First-principles data

Zr-Ru-Zn compound Zr3RuZn2 in #164, (10-10) slab, d_slab = 4.0 Å
functional: r2SCAN
work function: 3.77 eV

cobalt indium sulfide (Co4InS8) in #216, (001) slab, d_slab = 4.8 Å
functional: PBEsol+SOC
work function: 5.33 eV

Mg-Zr-Rh compound MgZr3Rh4 in #166, (11-20) slab, d_slab = 11.4 Å
functional: HSE03
work function: 4.12 eV

Sn3S4Se2, As substitutional on Se in a sheet, 16.7% As doping
functional: PBEsol
remark: doubtful
work function: 5.94 eV

Ni5Si, (010) film, about 11 Å thick, with Pt for the outermost Ni
functional: MS1
remark: doubtful
work function: 5.15 eV

Ba-Mg-Ga compound BaMg2Ga6 in #71, (100) slab, d_slab = 8.6 Å
functional: r2SCAN
work function: 3.70 eV

manganese nickel selenide (MnNiSe2) in #164, (10-10) slab, d_slab = 12.6 Å
functional: PBEsol
work function: 5.01 eV

plutonium antimonide (PuSb) in #225, (001) slab, d_slab = 15.3 Å
functional: optB86b-vdW
work function: 4.19 eV

Hf3Pt2PdZnIn2 in Amm2, (010) surface, 12.9 Å film
functional: vdW-DF-cx
work function: 4.03 eV

calcium copper platinum germanide (CaCuPtGe2) in #119, (100) slab, d_slab = 4.2 Å
functional: r²SCAN+SOC
work function: 3.84 eV

Zr-Cd compound ZrCd3 in #221, (111) slab, d_slab = 7.5 Å
functional: HSE06
work function: 3.74 eV

lanthanum scandium phosphide (LaScP) in #139, (100) slab, d_slab = 6.3 Å
functional: HISS+SOC
work function: 2.95 eV

Ti2Pd3 in Cmcm, (010) surface, 9.4 Å film
functional: HSE06
work function: 4.37 eV

Mn-Ni-Sn compound MnNiSn in #216, (110) slab, d_slab = 4.1 Å
functional: PBEsol
work function: 4.44 eV

Y6MnSn2 in P-62m, (10-10) surface, 7.0 Å film
functional: r2SCAN
work function: 3.07 eV

Ir-Rh compound Ir3Rh5 in #123, (110) slab, d_slab = 7.6 Å
functional: optB88-vdW
work function: 5.63 eV

V-Mo compound V2Mo13 in #2, (100) slab, d_slab = 10.2 Å
functional: r²SCAN+SOC
work function: 3.94 eV

Sm3SbO3 in #12, (100) slab, d_slab = 11.9 Å
functional: PBEsol
work function: 3.71 eV

NbNi3 in P63/mmc, (0001) surface, 8.5 Å film
functional: r²SCAN+rVV10
work function: 4.95 eV

Y-Zn-Al compound Y2ZnAl in #225, (110) slab, d_slab = 12.6 Å
functional: PBEsol
work function: 3.71 eV

Rh-Ni compound Rh4Ni in #87, (100) slab, d_slab = 8.8 Å
functional: PBEsol
work function: 4.79 eV

YSiTe3, neutral vacant Y site in a sheet, 40-atom host supercell
functional: r2SCAN
work function: 5.87 eV

La-Rh-Ga compound LaRhGa in #129, (100) slab, d_slab = 8.6 Å
functional: r2SCAN
work function: 3.24 eV

MgRh2Al in P4/mmm, (110) surface, 10.6 Å film
functional: SCAN+rVV10
work function: 4.56 eV

Y-Rh-Ga compound YRhGa in #62, (010) slab, d_slab = 8.5 Å
functional: r2SCAN
work function: 3.75 eV

La-Sc-Pt-Zn compound LaScPt2Zn in #119, (100) slab, d_slab = 4.1 Å
functional: PBEsol
work function: 3.39 eV

Sc4GeS3 in #139, (100) slab, d_slab = 7.8 Å
functional: PBEsol
work function: 3.36 eV

Ti4CO5 in C2/m, (100) surface, 18.3 Å film
functional: PBEsol
work function: 3.47 eV

Pd6Ge2As in #189, (10-10) slab, d_slab = 17.8 Å
functional: PBEsol
work function: 4.80 eV

Cr-Cu compound CrCu8 in #139, (110) slab, d_slab = 10.8 Å
functional: PBEsol
work function: 4.58 eV

Sr-Hf-Pd compound SrHfPd2 in #123, (110) slab, d_slab = 4.8 Å
functional: optB88-vdW
work function: 2.40 eV

Y-Ni-Cu compound YNi2Cu4, (101) film, around 8 Å in thickness, indices relative to the ordered structure's axes
functional: rev-vdW-DF2
work function: 4.83 eV